When Cu3AuF8 (C2/m) is calculated with r2SCAN+D3(BJ) (remark: not the ground state), the mean distance from Au to its 4 nearest neighbours is 2.088 Å and the mean distance from Cu to its 4 nearest neighbours is 1.897 Å.